DFT results

formula	symmetry	functional	remark	formation energy from the elements [eV atom⁻¹]
Mg2Hg3Zn3S8	P3m1, trigonal	DFT-HSE06	-	-0.8
Ba2Cd2P2O	I4/mmm	DFT-r2SCAN	-	-1.1
ZrVAs	I4/mmm	DFT-r2SCAN	-	-1.0
SrZrN2	R-3m, rhombohedral	DFT-HSE06	doubtful: it includes the strain energy of another functional's geometry	-1.4
Hg3Se2Te	P3m1, trigonal	r²SCAN+SOC	-	-0.2
Sc5Au	C2/m, monoclinic	r²SCAN+D3(BJ)	-	-0.3
CsKIn2O2	Cm, monoclinic	SOGGA	doubtful: it includes the strain energy of another functional's geometry	-1.1
Cs4Na2Li2Te3Se	Fmm2, orthorhombic	DFT-r2SCAN	-	-1.3
SrNiCu2	R3m, rhombohedral	PET-OMat-S (machine-learned potential)	-	-0.1
YRuIrSi2	I-4m2, tetragonal	DFT-HSE06	doubtful: it includes the strain energy of another functional's geometry	-1.2
HfTiTaSn	P4mm, tetragonal	r²SCAN+SOC	-	-0.2
TiZnRhGa	I-4m2, tetragonal	DFT-HSE06	-	-0.6
Ca4ZnCd3Si4	Imm2, orthorhombic	DFT-r2SCAN	-	-0.4
Ba2TaNbO7	Cm, monoclinic	DFT-PBEsol	-	-2.9
ZrSnS4	P2/m	DFT-r2SCAN	doubtful: it includes the strain energy of another functional's geometry	-1.1
YZnSi	I41md, tetragonal	DFT-PBEsol	-	-0.7